Simulation summary

* CH2OH adsorbed on the Ru(0001) surface with 1.9 preadsorbed EtCp ligands per nm², 1.59 nm² cell: optB88-vdW//rev-vdW-DF2 (remark: the same calculation in rev-vdW-DF2 missed its lab check on clean surfaces; the clean surface's cell may differ in width) adsorption energy penalty vs. the clean surface (positive = weaker binding) 0.13 eV
* atomic hydrogen adsorbed on molybdenum (110) with oxygen preadsorbed at 9.1 atoms/nm², 1.75 nm² cell: RPBE//rev-vdW-DF2 (remark: the same calculation in rev-vdW-DF2 missed its lab check on clean surfaces; the clean surface's cell may differ in width) adsorption energy penalty vs. the clean surface (positive = weaker binding) 0.18 eV